{"formula": "hydrolysis of Si(OSiH3)(OH)F–OSiH3 (a cluster mimicking SiO2) at the Si–O bond promoted by H3PO4(aq)", "case": "with 3 extra explicit water molecules and 1 M etchant, via an associative route", "xc": "ωB97M-V/SMD//B3LYP-D4", "remark": "this method missed its lab check", "gas-phase electronic part of the Gibbs energy barrier at 25 °C [kJ/mol]": -55.0, "continuum solvation part of the Gibbs energy barrier at 25 °C [kJ/mol]": 43.7, "zero-point part of the Gibbs energy barrier at 25 °C [kJ/mol]": 13.1, "thermal enthalpy part of the Gibbs energy barrier at 25 °C [kJ/mol]": -4.4, "entropic (-TΔS) part of the Gibbs energy barrier at 25 °C [kJ/mol]": 67.1}
{"formula": "aqueous cleavage of the Hf-O bond of Hf(OH)3-OTi(OH)3 (a cluster model of doped or mixed HfO2) by H2O2 (keeping its O-O bond)", "case": "3 additional explicit H₂O, etchant at 1 mol L⁻¹, path starting with binding of the new group at the metal center", "xc": "ωB97M-V/SMD//B3LYP-D4", "remark": "this method missed its lab check; the metal has fewer neighbors than in many solids, so may react far more easily than its film; the metal may hold too few waters; ωB97M-V's barriers on metals are below measured ones; forms with a further bridge, which can be much lower, were left out", "gas-phase electronic part of the Gibbs energy barrier at 25 °C [kJ/mol]": 56.0, "continuum solvation part of the Gibbs energy barrier at 25 °C [kJ/mol]": 19.9, "zero-point part of the Gibbs energy barrier at 25 °C [kJ/mol]": -2.7, "thermal enthalpy part of the Gibbs energy barrier at 25 °C [kJ/mol]": -4.3, "entropic (-TΔS) part of the Gibbs energy barrier at 25 °C [kJ/mol]": 7.9}
{"formula": "the aqueous cleavage of the Si-O bond of Si(OSiH3)F2-OSiH3 (a cluster model of SiO2) by OH⁻ with N(CH3)4⁺", "case": "3 further explicit waters, etchant at 1 mol/L, its parts already together, associative path", "xc": "ωB97M-V/SMD//B3LYP-D4", "remark": "this method missed its lab check", "gas-phase electronic part of the Gibbs energy barrier at 25 °C [kJ/mol]": 68.3, "continuum solvation part of the Gibbs energy barrier at 25 °C [kJ/mol]": -1.3, "zero-point part of the Gibbs energy barrier at 25 °C [kJ/mol]": -3.2, "thermal enthalpy part of the Gibbs energy barrier at 25 °C [kJ/mol]": -3.0, "entropic (-TΔS) part of the Gibbs energy barrier at 25 °C [kJ/mol]": 4.8}
{"formula": "the aqueous cleavage of the Si-O bond of Si(OSiH3)2(OH)-OSiH3 (a cluster model of SiO2) by water (helped by HF)", "case": "3 further explicit waters, etchant at 1 mol/L, associative path", "xc": "ωB97M-V/SMD//B3LYP-D4", "remark": "this method missed its lab check", "gas-phase electronic part of the Gibbs energy barrier at 25 °C [kJ/mol]": 40.2, "continuum solvation part of the Gibbs energy barrier at 25 °C [kJ/mol]": -20.6, "zero-point part of the Gibbs energy barrier at 25 °C [kJ/mol]": 2.3, "thermal enthalpy part of the Gibbs energy barrier at 25 °C [kJ/mol]": -5.7, "entropic (-TΔS) part of the Gibbs energy barrier at 25 °C [kJ/mol]": 71.0}
{"formula": "In–N bond cleavage in In(OH)2(H2O)-NHIn(OH)2(H2O) (a cluster model of InN) by F⁻ in aqueous solution", "case": "3 additional explicit H₂O, etchant at 1 mol L⁻¹, path starting with binding of the new group at the metal center", "xc": "ωB97M-V/SMD//B3LYP-D4", "remark": "this method missed its lab check; the metal has fewer neighbors than in many solids, so may react far more easily than its film; the metal may hold too few waters; ωB97M-V's barriers on metals are below measured ones; forms with a further bridge, which can be much lower, were left out", "gas-phase electronic part of the Gibbs energy barrier at 25 °C [kJ/mol]": 71.1, "continuum solvation part of the Gibbs energy barrier at 25 °C [kJ/mol]": 1.1, "zero-point part of the Gibbs energy barrier at 25 °C [kJ/mol]": -1.7, "thermal enthalpy part of the Gibbs energy barrier at 25 °C [kJ/mol]": -1.3, "entropic (-TΔS) part of the Gibbs energy barrier at 25 °C [kJ/mol]": 2.0}
{"formula": "aqueous cleavage of the Si-F bond of Si(OSiH3)3-F (a cluster model of fluorinated SiO2) by acid hydrolysis with H3O⁺", "case": "with 3 extra explicit water molecules and 1 M etchant, via an associative route", "xc": "ωB97M-V/SMD//B3LYP-D4", "remark": "this method missed its lab check; probably too high, as the hydronium must stay beside the bond", "gas-phase electronic part of the Gibbs energy barrier at 25 °C [kJ/mol]": 31.1, "continuum solvation part of the Gibbs energy barrier at 25 °C [kJ/mol]": 10.0, "zero-point part of the Gibbs energy barrier at 25 °C [kJ/mol]": 3.1, "thermal enthalpy part of the Gibbs energy barrier at 25 °C [kJ/mol]": -5.7, "entropic (-TΔS) part of the Gibbs energy barrier at 25 °C [kJ/mol]": 70.1}
{"formula": "rupture of the Si–Si bond in Si(SiH3)F2-SiH3 (a cluster representing silicon) on acid hydrolysis with H3O⁺ in aqueous medium", "case": "3 additional explicit water molecules, 1 M etchant, direct pathway without adduct formation", "xc": "ωB97M-V/SMD//B3LYP-D4", "remark": "this method missed its lab check; probably too high, as the hydronium must stay beside the bond", "gas-phase electronic part of the Gibbs energy barrier at 25 °C [kJ/mol]": 149.0, "continuum solvation part of the Gibbs energy barrier at 25 °C [kJ/mol]": -53.9, "zero-point part of the Gibbs energy barrier at 25 °C [kJ/mol]": 2.5, "thermal enthalpy part of the Gibbs energy barrier at 25 °C [kJ/mol]": -3.1, "entropic (-TΔS) part of the Gibbs energy barrier at 25 °C [kJ/mol]": 55.8}
{"formula": "HF2⁻-induced Si–Si bond breaking in SiH(OSiH3)(SiH3)–SiH3 in water (cluster model for native silicon oxide)", "case": "with 3 extra explicit water molecules and 1 M etchant, via an associative route", "xc": "ωB97M-V/SMD//B3LYP-D4", "remark": "this method missed its lab check; rough, as its top isn't a saddle", "gas-phase electronic part of the Gibbs energy barrier at 25 °C [kJ/mol]": -10.8, "continuum solvation part of the Gibbs energy barrier at 25 °C [kJ/mol]": 28.2, "zero-point part of the Gibbs energy barrier at 25 °C [kJ/mol]": 9.1, "thermal enthalpy part of the Gibbs energy barrier at 25 °C [kJ/mol]": 1.5, "entropic (-TΔS) part of the Gibbs energy barrier at 25 °C [kJ/mol]": 49.9}
{"formula": "aqueous Si-Ge scission with HF as the etching species (SiH2(OH)-Ge(GeH3)3 cluster for SiGe)", "case": "with 3 extra explicit water molecules and 1 M etchant, via an associative route", "xc": "ωB97M-V/SMD//B3LYP-D4", "remark": "this method missed its lab check; ωB97M-V's barriers for Ge and SiGe are far above those from measured etch rates", "gas-phase electronic part of the Gibbs energy barrier at 25 °C [kJ/mol]": 5.5, "continuum solvation part of the Gibbs energy barrier at 25 °C [kJ/mol]": -17.0, "zero-point part of the Gibbs energy barrier at 25 °C [kJ/mol]": 6.8, "thermal enthalpy part of the Gibbs energy barrier at 25 °C [kJ/mol]": -3.8, "entropic (-TΔS) part of the Gibbs energy barrier at 25 °C [kJ/mol]": 63.1}
{"formula": "aqueous cleavage of the Ge-F bond of [GeF5-F]²⁻ by water (helped by HF)", "case": "dissociative mechanism, 3 additional explicit waters, etchant concentration 1 mol/L", "xc": "ωB97M-V/SMD//B3LYP-D4", "remark": "this method missed its lab check; continuum solvation is poor at so high a charge", "gas-phase electronic part of the Gibbs energy barrier at 25 °C [kJ/mol]": -233.4, "continuum solvation part of the Gibbs energy barrier at 25 °C [kJ/mol]": 264.5, "zero-point part of the Gibbs energy barrier at 25 °C [kJ/mol]": 2.6, "thermal enthalpy part of the Gibbs energy barrier at 25 °C [kJ/mol]": 2.9, "entropic (-TΔS) part of the Gibbs energy barrier at 25 °C [kJ/mol]": 45.9}
{"formula": "aqueous oxidation of the Si-Si bond of Si(OSiH3)3-SiH3 (a cluster model of silicon under its native oxide) by HO2⁻", "case": "3 additional explicit water molecules, 1 M etchant, stepwise oxidation", "xc": "ωB97M-V/SMD//B3LYP-D4", "remark": "this method missed its lab check; rough, as its top isn't a saddle", "gas-phase electronic part of the Gibbs energy barrier at 25 °C [kJ/mol]": -56.1, "continuum solvation part of the Gibbs energy barrier at 25 °C [kJ/mol]": 29.8, "zero-point part of the Gibbs energy barrier at 25 °C [kJ/mol]": 6.6, "thermal enthalpy part of the Gibbs energy barrier at 25 °C [kJ/mol]": -0.1, "entropic (-TΔS) part of the Gibbs energy barrier at 25 °C [kJ/mol]": 56.2}
{"formula": "the aqueous oxidation of the Si-H bond of Si(OSiH3)(SiH3)2-H (a cluster model of silicon's native oxide) by H2O2", "case": "3 further explicit waters, etchant at 1 mol/L, multistep oxidation", "xc": "ωB97M-V/SMD//B3LYP-D4", "remark": "this method missed its lab check", "gas-phase electronic part of the Gibbs energy barrier at 25 °C [kJ/mol]": 76.2, "continuum solvation part of the Gibbs energy barrier at 25 °C [kJ/mol]": -0.1, "zero-point part of the Gibbs energy barrier at 25 °C [kJ/mol]": -4.6, "thermal enthalpy part of the Gibbs energy barrier at 25 °C [kJ/mol]": -3.1, "entropic (-TΔS) part of the Gibbs energy barrier at 25 °C [kJ/mol]": 60.2}
{"formula": "the aqueous cleavage of the Si-O bond of Si(OH)3-OSi(OH)3 (a cluster model of SiO2) by water (helped by NH3)", "case": "3 further explicit waters, etchant at 1 mol/L, associative path", "xc": "ωB97M-V/SMD//B3LYP-D4", "remark": "this method missed its lab check", "gas-phase electronic part of the Gibbs energy barrier at 25 °C [kJ/mol]": -49.1, "continuum solvation part of the Gibbs energy barrier at 25 °C [kJ/mol]": 19.1, "zero-point part of the Gibbs energy barrier at 25 °C [kJ/mol]": 20.5, "thermal enthalpy part of the Gibbs energy barrier at 25 °C [kJ/mol]": -6.7, "entropic (-TΔS) part of the Gibbs energy barrier at 25 °C [kJ/mol]": 70.2}
{"formula": "aqueous cleavage of the Si-O bond of Si(OSi(OH)3)2(OH)-OSi(OH)3 (a cluster model of SiO2) by HF", "case": "with 3 extra explicit water molecules and 1 M etchant, via an associative route", "xc": "ωB97M-V/SMD//B3LYP-D4", "remark": "this method missed its lab check", "gas-phase electronic part of the Gibbs energy barrier at 25 °C [kJ/mol]": -3.9, "continuum solvation part of the Gibbs energy barrier at 25 °C [kJ/mol]": -9.3, "zero-point part of the Gibbs energy barrier at 25 °C [kJ/mol]": 13.2, "thermal enthalpy part of the Gibbs energy barrier at 25 °C [kJ/mol]": -4.7, "entropic (-TΔS) part of the Gibbs energy barrier at 25 °C [kJ/mol]": 65.8}
{"formula": "aqueous Si-O scission with H3PO4 as the etching species (Si(OH)3-OSiF3 cluster for SiO2)", "case": "with 3 extra explicit water molecules and 1 M etchant, via an associative route", "xc": "ωB97M-V/SMD//B3LYP-D4", "remark": "this method missed its lab check", "gas-phase electronic part of the Gibbs energy barrier at 25 °C [kJ/mol]": -98.1, "continuum solvation part of the Gibbs energy barrier at 25 °C [kJ/mol]": 95.8, "zero-point part of the Gibbs energy barrier at 25 °C [kJ/mol]": 10.5, "thermal enthalpy part of the Gibbs energy barrier at 25 °C [kJ/mol]": -6.1, "entropic (-TΔS) part of the Gibbs energy barrier at 25 °C [kJ/mol]": 69.1}
{"formula": "the aqueous cleavage of the Si-N bond of Si(OH)3-NHBH2 (a cluster model of SiBN) by HF2⁻", "case": "3 further explicit waters, etchant at 1 mol/L, associative path", "xc": "ωB97M-V/SMD//B3LYP-D4", "remark": "this method missed its lab check; ωB97M-V's Si-N barriers are far below those from measured etch rates", "gas-phase electronic part of the Gibbs energy barrier at 25 °C [kJ/mol]": 15.5, "continuum solvation part of the Gibbs energy barrier at 25 °C [kJ/mol]": -24.6, "zero-point part of the Gibbs energy barrier at 25 °C [kJ/mol]": 19.3, "thermal enthalpy part of the Gibbs energy barrier at 25 °C [kJ/mol]": -1.0, "entropic (-TΔS) part of the Gibbs energy barrier at 25 °C [kJ/mol]": 54.9}
{"formula": "aqueous-phase ring-opening Si–O cleavage by HF at the Si(OH)2-O linkage of Si(OH)2O(SiH2O) (a cluster model of strained SiO2)", "case": "with 3 extra explicit water molecules and 1 M etchant, via an associative route", "xc": "ωB97M-V/SMD//B3LYP-D4", "remark": "this method missed its lab check", "gas-phase electronic part of the Gibbs energy barrier at 25 °C [kJ/mol]": -12.0, "continuum solvation part of the Gibbs energy barrier at 25 °C [kJ/mol]": -13.4, "zero-point part of the Gibbs energy barrier at 25 °C [kJ/mol]": 4.3, "thermal enthalpy part of the Gibbs energy barrier at 25 °C [kJ/mol]": -0.9, "entropic (-TΔS) part of the Gibbs energy barrier at 25 °C [kJ/mol]": 51.8}
{"formula": "Si–O bond-breaking reaction in the etching of SiO2 by aqueous OH⁻ with N(CH3)4⁺, modeled by the Si(OH)3-OSiH3 cluster", "case": "3 additional explicit water molecules, 1 M preassociated etchant, associative pathway", "xc": "ωB97M-V/SMD//B3LYP-D4", "remark": "this method missed its lab check", "gas-phase electronic part of the Gibbs energy barrier at 25 °C [kJ/mol]": 30.1, "continuum solvation part of the Gibbs energy barrier at 25 °C [kJ/mol]": 17.0, "zero-point part of the Gibbs energy barrier at 25 °C [kJ/mol]": -0.5, "thermal enthalpy part of the Gibbs energy barrier at 25 °C [kJ/mol]": -3.4, "entropic (-TΔS) part of the Gibbs energy barrier at 25 °C [kJ/mol]": 9.3}
{"formula": "Si–N scission of a water-solvated silicon nitride cluster (Si(NHSiH3)(NH2)2-NHSiH3) by HF in combination with the H3O⁺ cation", "case": "3 additional explicit water molecules, 1 M preassociated etchant, associative pathway", "xc": "ωB97M-V/SMD//B3LYP-D4", "remark": "this method missed its lab check; probably overstates the barrier, as another protonated group would leave first; ωB97M-V's Si-N barriers are far below those from measured etch rates", "gas-phase electronic part of the Gibbs energy barrier at 25 °C [kJ/mol]": 35.1, "continuum solvation part of the Gibbs energy barrier at 25 °C [kJ/mol]": 15.0, "zero-point part of the Gibbs energy barrier at 25 °C [kJ/mol]": -4.9, "thermal enthalpy part of the Gibbs energy barrier at 25 °C [kJ/mol]": -7.5, "entropic (-TΔS) part of the Gibbs energy barrier at 25 °C [kJ/mol]": 16.7}
{"formula": "the aqueous cleavage of the Si-Si bond of Si(SiH3)(PH2)(OH)-SiH3 (a cluster model of silicon with phosphorus) by water", "case": "3 further explicit waters, in pure water, associative path", "xc": "ωB97M-V/SMD//B3LYP-D4", "remark": "this method missed its lab check", "gas-phase electronic part of the Gibbs energy barrier at 25 °C [kJ/mol]": 105.7, "continuum solvation part of the Gibbs energy barrier at 25 °C [kJ/mol]": -49.5, "zero-point part of the Gibbs energy barrier at 25 °C [kJ/mol]": 5.0, "thermal enthalpy part of the Gibbs energy barrier at 25 °C [kJ/mol]": -3.2, "entropic (-TΔS) part of the Gibbs energy barrier at 25 °C [kJ/mol]": 50.9}
{"formula": "aqueous-phase Si–N bond breaking by H3PO4 in silicon nitride modeled by the Si(NH2)2(OH)-NHSiH3 cluster", "case": "with 3 extra explicit water molecules and 1 M etchant, via an associative route", "xc": "ωB97M-V/SMD//B3LYP-D4", "remark": "this method missed its lab check; probably overstates the barrier, as another protonated group would leave first; ωB97M-V's Si-N barriers are far below those from measured etch rates", "gas-phase electronic part of the Gibbs energy barrier at 25 °C [kJ/mol]": 83.0, "continuum solvation part of the Gibbs energy barrier at 25 °C [kJ/mol]": -19.0, "zero-point part of the Gibbs energy barrier at 25 °C [kJ/mol]": -12.7, "thermal enthalpy part of the Gibbs energy barrier at 25 °C [kJ/mol]": -3.3, "entropic (-TΔS) part of the Gibbs energy barrier at 25 °C [kJ/mol]": 7.8}
{"formula": "H2F3⁻-induced splitting of Si(OSiH3)F2-OSiH3 (SiO2 model cluster) at its Si–O bond under aqueous conditions", "case": "with 3 extra explicit water molecules and 1 M etchant, via an associative route", "xc": "ωB97M-V/SMD//B3LYP-D4", "remark": "this method missed its lab check", "gas-phase electronic part of the Gibbs energy barrier at 25 °C [kJ/mol]": -75.3, "continuum solvation part of the Gibbs energy barrier at 25 °C [kJ/mol]": 37.0, "zero-point part of the Gibbs energy barrier at 25 °C [kJ/mol]": 8.1, "thermal enthalpy part of the Gibbs energy barrier at 25 °C [kJ/mol]": -3.1, "entropic (-TΔS) part of the Gibbs energy barrier at 25 °C [kJ/mol]": 65.6}
{"formula": "the aqueous cleavage of the Si-N bond of Si(NH2)2(OH)-NHSiH3 (a cluster model of silicon nitride) by OH⁻", "case": "3 further explicit waters, etchant at 1 mol/L, associative path", "xc": "ωB97M-V/SMD//B3LYP-D4", "remark": "this method missed its lab check; ωB97M-V's Si-N barriers are far below those from measured etch rates", "gas-phase electronic part of the Gibbs energy barrier at 25 °C [kJ/mol]": 48.5, "continuum solvation part of the Gibbs energy barrier at 25 °C [kJ/mol]": -0.1, "zero-point part of the Gibbs energy barrier at 25 °C [kJ/mol]": -0.5, "thermal enthalpy part of the Gibbs energy barrier at 25 °C [kJ/mol]": -7.9, "entropic (-TΔS) part of the Gibbs energy barrier at 25 °C [kJ/mol]": 19.0}
{"formula": "Ge–H bond scission by HF2⁻(aq) in the GeH(GeH3)F-H cluster model of germanium", "case": "3 additional explicit water molecules, 1 M etchant, direct pathway without adduct formation", "xc": "ωB97M-V/SMD//B3LYP-D4", "remark": "this method missed its lab check; ωB97M-V's barriers for Ge and SiGe are far above those from measured etch rates", "gas-phase electronic part of the Gibbs energy barrier at 25 °C [kJ/mol]": 24.2, "continuum solvation part of the Gibbs energy barrier at 25 °C [kJ/mol]": 46.9, "zero-point part of the Gibbs energy barrier at 25 °C [kJ/mol]": 0.7, "thermal enthalpy part of the Gibbs energy barrier at 25 °C [kJ/mol]": 3.9, "entropic (-TΔS) part of the Gibbs energy barrier at 25 °C [kJ/mol]": 45.9}